First-principles data

When CoNi4Si10 in R-3m (-3% uniaxial strain along [0001]) is calculated with DFT-PBE, the average transverse strain is 0.770 %.
When Ba2ZrTiO6 in P4/mmm (under uniaxial strain of +1% in the [001] direction) is calculated with DFT-r2SCAN, the average transverse strain is -0.227 %.
We ran DFT-PBE on In3Ga3AlSb7 in R3m (under uniaxial strain of -2% in the [0001] direction) and found that its average transverse strain is 0.453 %.
When Hf4TiC2N3 in R3m (under uniaxial strain of -1.5% in the [0001] direction) is calculated with DFT-r2SCAN, the average transverse strain is 0.325 %.
We ran DFT-r2SCAN on YScIn2N4 in R-3m (-4.5% uniaxial strain along [11-20]) and found that its average transverse strain is 1.224 %.
When AgAlS2 in P3m1 (-1% uniaxial strain along [1-100]) is calculated with DFT-PBEsol, the average transverse strain is 0.256 %.
We ran DFT-PBE on ScAlO3 in R32 (-1.2% uniaxial strain along [0001]) and found that its average transverse strain is 0.282 %.
We ran DFT-PBE on rhombohedral BaTiO3 in R3m (-3.6% uniaxial strain along [1-100]) and found that its average transverse strain is 1.319 %.
We ran DFT-PBEsol on beta-AgBiSe2 (under uniaxial strain of +1.2% in the [11-20] direction) and found that its average transverse strain is -0.459 %.
When Cu2Cd in P6_3/mmc (under uniaxial strain of -2% in the [11-20] direction) is calculated with DFT-PBEsol, the average transverse strain is 0.769 %.
We ran PBE+D3(BJ) on PbSnO2 in P4mm (under uniaxial strain of +2% in the [001] direction) and found that its average transverse strain is -0.209 %.
We ran DFT-PBE on Ti6NbN7 in R-3m (-2.25% uniaxial strain along [0001]) and found that its average transverse strain is 0.657 %.